InAlAsSb in Cm, neutral In vacancy (next to 4 As), 32-atom cell, from the pure elements; BEEF-vdW (remark: doubtful: it includes the strain energy of another functional's geometry); E$_{form}$: 2.62 eV
CaSc$_2$O$_4$ (calcium scandium oxide) in Cmcm; r2SCAN; cell length a: 3.111 Å; unit-cell parameter b: 10.28 Å; lattice parameter c: 10.36 Å
Cu$_2$O$_3$ (copper sesquioxide) in Cmmm; r2SCAN; electronic DOS in a window of about ±0.4 eV centered on the Fermi energy: 0.345 states/eV per atom; spin polarization near the Fermi level: -17.35 %; highest spin moment of any atom: 0.707 Bohr magnetons
Zn2CrAl3O8 in R-3m, neutral O interstitial, 28-atom cell; r2SCAN; net spin magnetisation per cell: 6 Bohr magnetons; highest spin moment of any atom: 2.518 Bohr magnetons
Mn2FeInN in P4/mmm, neutral Fe-on-In antisite, 30-atom cell; r2SCAN+rVV10; electronic DOS in a window of about ±0.4 eV centered on the Fermi energy: 0.462 states/eV per atom; spin polarization near the Fermi level: -38.60 %; net spin magnetisation per cell: 57.23 Bohr magnetons; highest spin moment of any atom: 3.317 Bohr magnetons
B2 InPd, indium-site silicon, on 1 of 16 sublattice sites; PBEsol (remark: doubtful); energy of substitution: 0.47 eV
Zn$_5$CdS$_5$Se in Cm, neutral selenium on the sulfur site (site 3 of 5), 36-atom cell, μ$_i$ = μ$_i$(pure element); SevenNet-l3i5 (machine-learned potential); E$_{form}$: 0.19 eV
Zr$_4$Sb$_2$AsP in P-3m1, (11-20) surface, thickness t = 9.6 Å; r2SCAN (remark: doubtful: it includes the strain energy of another functional's geometry); surface energy: 1.54 J/m^2
SrCF in C2/m, (010) surface, thickness t = 10.2 Å; HSEsol (remark: doubtful: it includes the strain energy of another functional's geometry); surface energy: 0.68 J/m^2
MgBaSiS$_4$ in P2$_1$/m, magnesium-site antimony, on 1 of 4 sublattice sites; HSE06; energy of substitution: 4.00 eV
Sc$_6$As$_2$P$_3$S in P-1; r2SCAN; electronic DOS in a window of about ±0.4 eV centered on the Fermi energy: 0.197 states/eV per atom
Ti$_4$N$_2$PSb in P-6m2, neutral antimony on the phosphorus site, 32-atom cell, μ$_i$ = μ$_i$(pure element); r2SCAN; E$_{form}$: 2.48 eV